{"formula": "Cd2Pt3", "sg": "P4/m", "xc": "phonons alone in r2SCAN, at 300 K", "mean free path of conduction electrons at 300 K with the r2SCAN meta-GGA [nm]": 12.9}
{"formula": "GaNTi3", "sg": "Cmcm", "xc": "phonons alone in r2SCAN, at 300 K", "mean free path of conduction electrons at 300 K with the r2SCAN meta-GGA [nm]": 4.6}
{"formula": "B6Hf5", "sg": "Cmmm", "xc": "phonons alone in r2SCAN, at 300 K", "mean free path of conduction electrons at 300 K with the r2SCAN meta-GGA [nm]": 8.2}
{"formula": "ErGePt", "sg": "Pnma", "xc": "phonons alone in r2SCAN, at 300 K", "mean free path of conduction electrons at 300 K with the r2SCAN meta-GGA [nm]": 6.2}
{"formula": "HfTi5N5", "sg": "C2/m", "xc": "phonons alone in r2SCAN, at 300 K", "mean free path of conduction electrons at 300 K with the r2SCAN meta-GGA [nm]": 3.8}
{"formula": "SbSc5Te5", "sg": "C2/m", "xc": "phonons alone in r2SCAN, at 300 K", "mean free path of conduction electrons at 300 K with the r2SCAN meta-GGA [nm]": 7.7}
{"formula": "N4OTi5", "sg": "I4/m", "xc": "phonons alone in r2SCAN, at 300 K", "mean free path of conduction electrons at 300 K with the r2SCAN meta-GGA [nm]": 3.4}
{"formula": "HgPb4", "sg": "R-3m", "xc": "phonons alone in r2SCAN, at 300 K", "mean free path of conduction electrons at 300 K with the r2SCAN meta-GGA [nm]": 3.0}